Computed values

TiSi2 [Cmcm], Pt on Si's site, the lowest of the inequivalent sites, rich limits set by the pure elements or spontaneous vacancies, ignoring other compounds; optB86b-vdW on r²SCAN geometries (remark: not checked against measurements); Pt impurity formation energy in the Ti-rich limit, referenced to bulk Pt: -1.73 eV; Pt impurity formation energy in the Si-rich limit, referenced to bulk Pt: -0.88 eV
TaSi2 [P6222], Fe on Ta's site; DFT (r2SCAN) (remark: not checked against measurements); solution energy of Fe relative to bulk Fe and bulk Ta: 2.20 eV
In2O3 in non-crystalline form, one He atom, most stable site in a single supercell, center 2.41 Å from the nearest unperturbed host atom, shortest guest–host distance d(He–O) = 2.50 Å; rev-vdW-DF2 on r²SCAN+rVV10 geometries (remark: not checked against measurements; a learned potential made the glass); incorporation energy E_inc (free-gas reference, negative means bound): 0.25 eV
amorphous Hf2Si2O5N2, one H2O molecule, at one cell's lowest site, centred 2.17 Å from the nearest atom of the undisturbed glass, closest contact H to O 1.76 Å; r²SCAN on r²SCAN+rVV10 geometries (remark: not checked against measurements; a learned potential made the glass; for the intact gas, which may also react with the glass); incorporation energy E_inc (free-gas reference, negative means bound): -0.64 eV
ScAl [Pm-3m], Ge on Al's site, rich limits set by the pure elements or spontaneous vacancies, ignoring other compounds; DFT (r2SCAN) (remark: not checked against measurements); Ge impurity formation energy in the Sc-rich limit, referenced to bulk Ge: -1.06 eV; Ge impurity formation energy in the Al-rich limit, referenced to bulk Ge: -0.07 eV
trinickel silicide (Ni3Si) [Pm-3m], Fe at an interstitial site (Fe_i); RPBE on r²SCAN geometries (remark: not checked against measurements; it pushes an atom of Ni off its site); solution energy of Fe relative to bulk Fe: 3.62 eV
rhodium aluminide (RhAl) [Pm-3m], Nb replacing Al (Nb_Al); RPBE on r²SCAN geometries (remark: not checked against measurements); solution energy of Nb relative to bulk Nb and bulk Al: 2.01 eV
SiOₓ glass (x = 1.5, simulated as Si44O66), one He atom, most stable site in a single supercell, center 3.04 Å from the nearest unperturbed host atom, shortest guest–host distance d(He–O) = 3.04 Å; PBE0-D3(BJ) on r²SCAN+rVV10 geometries (remark: not checked against measurements; the glass is a bond-switching model); incorporation energy E_inc (free-gas reference, negative means bound): -0.05 eV
titanium carbosilicide (Ti3SiC2) [P63/mmc], Zn at an interstitial site (Zn_i); DFT (r2SCAN) (remark: not checked against measurements); solution energy of Zn relative to bulk Zn: 1.19 eV
an extra Mg atom in amorphous CaMgSi2O6, charge 0, mean over cells' lowest sites; r²SCAN+rVV10 on r²SCAN geometries (remark: not checked against measurements; a learned potential made the glass); solution energy relative to bulk Mg: -0.51 eV; dissolution energy with respect to a free Mg atom: -2.32 eV
zirconium (Zr) [P63/mmc], substitutional Cd impurity (Cd_Zr); optB86b-vdW on r²SCAN geometries (remark: not checked against measurements); solution energy of Cd relative to bulk Cd: -0.19 eV
GeO2 in non-crystalline form, one N2 molecule, most stable site in a single supercell, center 3.13 Å from the nearest unperturbed host atom, shortest guest–host distance d(N–O) = 3.08 Å; PBE0-D3(BJ) on r²SCAN+rVV10 geometries (remark: not checked against measurements; a learned potential made the glass); incorporation energy E_inc (free-gas reference, negative means bound): -0.26 eV
tantalum(III) nitride (TaN) [P-62m], In replacing N (In_N); PBEsol on r²SCAN geometries (remark: not checked against measurements; may not be converged with the cell's size); solution energy of In relative to bulk In and N2: 11.71 eV
single interstitial W atom in a-TiO2, charge state +6, EF at midgap, averaged over the lowest-energy site of each cell; HSE06 on r²SCAN geometries (remark: not checked against measurements; a learned potential made the glass); dissolution energy with respect to a free W atom: -14.00 eV
tantalum(IV) carbide (TaC) [Fm-3m], sulfur trapped by the tantalum vacancy, V_Ta-trapped S, 5 Ta/6 C coordination, host C relaxed away from lattice sites, V_Ta formation counted, S delivered by H2S with H2 evolved, pure Ta reference; RPBE on rescaled r²SCAN geometries (remark: not checked against measurements); dissolution energy neglecting zero-point vibrations: 6.39 eV; solution energy including r2SCAN zero-point energy: 6.32 eV
tungsten monocarbide (WC) [P-6m2], Ge replacing C (Ge_C); PBEsol on r²SCAN geometries (remark: not checked against measurements); dissolution energy of Ge with bulk Ge and diamond as reference states: 4.61 eV
MoP [P-6m2], interstitial C, most stable site, C next to 3 Mo and 6 P, C taken from diamond; DFT (r2SCAN) (remark: not checked against measurements); dissolution energy neglecting zero-point vibrations: 3.93 eV
niobium disilicide (NbSi2) [P6222], La replacing Si (La_Si); PBEsol on r²SCAN geometries (remark: not checked against measurements); solution energy of La relative to bulk La and bulk Si: 4.39 eV
vanadium aluminium carbide (V2AlC) [P63/mmc], oxygen trapped by the vanadium vacancy, O neighbouring 3 Al and 1 V, vacancy creation included, O from H2O precursor giving off H2, V removed to its elemental phase; r²SCAN+rVV10 on rescaled r²SCAN geometries (remark: not checked against measurements); dissolution energy neglecting zero-point vibrations: 2.53 eV; solution energy including r2SCAN zero-point energy: 2.32 eV
titanium monosilicide (TiSi) [Pnma], Sc replacing Ti (Sc_Ti), chemical-potential range limited by precipitation of the pure elements or by vacancies forming spontaneously, without other compounds as competing phases; DFT (r2SCAN) (remark: not checked against measurements); Sc impurity formation energy in the Ti-rich limit, referenced to bulk Sc: 0.21 eV; Sc impurity formation energy in the Si-rich limit, referenced to bulk Sc: -1.40 eV
OsAl [Pm-3m], Ta replacing Os (Ta_Os); optB86b-vdW on r²SCAN geometries (remark: not checked against measurements); solution energy of Ta relative to bulk Ta and bulk Os: 0.41 eV
platinum dialuminide (PtAl2) [Fm-3m], Re replacing Al (Re_Al); PBEsol on r²SCAN geometries (remark: not checked against measurements); solution energy of Re relative to bulk Re and bulk Al: 2.85 eV
an extra Rh atom in densified amorphous SiO2, charge +1, Fermi level at mid-gap, mean over cells' lowest sites; HSE06 on r²SCAN geometries (remark: not checked against measurements; the glass is a bond-switching model); dissolution energy with respect to a free Rh atom: -1.74 eV
hafnium diboride (HfB2) [P6/mmm], nitrogen trapped by the boron vacancy, N adjacent to 2 B, including the cost of creating the vacancy, NH3 as N source with H2 as by-product, elemental reservoir for the removed B; RPBE on rescaled r²SCAN geometries (remark: not checked against measurements); dissolution energy neglecting zero-point vibrations: 4.80 eV; solution energy including r2SCAN zero-point energy: 4.37 eV
amorphous La2Si2O7, one triplet O2 molecule, at one cell's lowest site, centred 1.63 Å from the nearest atom of the undisturbed glass, closest contact O to O 2.64 Å; rev-vdW-DF2 on r²SCAN+rVV10 geometries (remark: not checked against measurements; a learned potential made the glass; bonds of the glass change; the search can miss sites where the gas takes an electron or reacts); incorporation energy E_inc (free-gas reference, negative means bound): 0.57 eV
divanadium nitride (V2N) [P-31m], Re replacing vanadium (Re_V); DFT (r2SCAN) (remark: not checked against measurements); solution energy of Re relative to bulk Re and bulk V: 1.82 eV
excess Mn atom dissolved in methylated organosilicate (SiCOH), one –CH3 per Si, charge state +1, EF at midgap, averaged over the lowest-energy site of each cell; PBEsol on r²SCAN geometries (remark: not checked against measurements; the glass is a bond-switching model); solution energy relative to bulk Mn: 3.73 eV; dissolution energy with respect to a free Mn atom: -0.82 eV
IrSi [Pnma], interstitial Co; optB86b-vdW on r²SCAN geometries (remark: not checked against measurements); solution energy of Co relative to bulk Co: 0.72 eV
single interstitial Ir atom in a-Na2Si2O5, charge state +1, EF at midgap, averaged over the lowest-energy site of each cell; DFT (r2SCAN) (remark: not checked against measurements; a learned potential made the glass); solution energy relative to bulk Ir: 3.51 eV; dissolution energy with respect to a free Ir atom: -3.59 eV
moly disilicide (MoSi2) [I4/mmm], Nb replacing Mo (Nb_Mo); RPBE on r²SCAN geometries (remark: not checked against measurements; may not be converged with the cell's size); solution energy of Nb relative to bulk Nb and bulk Mo: 0.11 eV
RuTi [Pm-3m], Au replacing Ru (Au_Ru), chemical-potential range limited by precipitation of the pure elements or by vacancies forming spontaneously, without other compounds as competing phases; optB86b-vdW on r²SCAN geometries (remark: not checked against measurements); Au impurity formation energy in the Ru-rich limit, referenced to bulk Au: 1.49 eV; Au impurity formation energy in the Ti-rich limit, referenced to bulk Au: -0.03 eV
titanium diboride (TiB2) [P6/mmm], Zn replacing Ti (Zn_Ti), chemical-potential range limited by precipitation of the pure elements or by vacancies forming spontaneously, without other compounds as competing phases; optB86b-vdW on r²SCAN geometries (remark: not checked against measurements; may not be converged with the cell's size); Zn impurity formation energy in the Ti-rich limit, referenced to bulk Zn: 4.99 eV; Zn impurity formation energy in the B-rich limit, referenced to bulk Zn: 1.70 eV